crystal, symmetry, system, theory, remark, result, experiment
ordered Mg0.25Zn0.75Se, P-4m2, -, r2SCAN, without LO-TO splitting, highest zone-center phonon 335 cm⁻¹, -
BiBa2KO5, Immm, -1.5% biaxial strain in the (010) plane, SG4, -, "energy relative to the unstrained cell 4.825 meV/atom; mean in-plane stress, positive in tension -2.624 GPa", -
ordered IrPdSb0.5As0.5, P4mm, -, SevenNet-l3i5 (machine-learned potential), -, volume 17.3 Å³ per atom, -
TiZnO3, R-3, R-3 order with 38% unlike pairs, r2SCAN, -, volume 10.5 Å³ per atom, -
HgPb3S4, P4/mmm, -, PET-OMAD-S (machine-learned potential), -, elastic constant C44 12.39 GPa; Poisson's ratio (Hill average) 0.314; longitudinal speed of sound in a polycrystal 3.265 km/s; transverse speed of sound in a polycrystal 1.702 km/s; elastic Debye temperature 195.3 K, -
NiFe3Mn4, Fmmm, -, TM, -, density of states within about 0.2 eV of the Fermi level 1.279 states/eV per atom; spin polarisation near the Fermi level 25.03 %; largest spin moment on one atom 2.385 μB, -
AlMoV2, P4_2/mmc, "-1.5% uniaxial strain along [110], other dimensions held", PBEsol, -, theoretical band gap 0.00 eV, -
rock-salt YN, Fm-3m, -, TM, -, formation energy -1.84 eV per atom, "formation enthalpy -299.2 kJ/mol (cubic, 298 K)"
CCl4, Fdd2, -, HSE06+D3, -, electron effective mass 2.10 electron masses, -
MnGe4Se5, Immm, -, HSE06, -, magnetic moment 0.50 μB per atom, -
CaCuCl4, I4/mcm, -, HSE06, -, largest spin moment on one atom 0.634 μB, -
TaTl2RbSe4, I-42m, -, r2SCAN, -, formation energy -0.93 eV per atom, -
PtBaP6, C2/m, -, PET-OMat-S (machine-learned potential), -, formation energy -0.49 eV per atom, -
Cu8AuPd5, Amm2, at 10 GPa, r2SCAN, -, theoretical band gap 0.00 eV, -
okayamalite (Ca2B2SiO7), -, "+2% uniaxial strain along [100], other dimensions held", HSE06, -, theoretical smallest direct gap 7.644 eV, -
Sn2Pb5S7, Immm, -, LDA, doubtful: it includes the strain energy of another functional's geometry, formation energy -0.72 eV per atom, -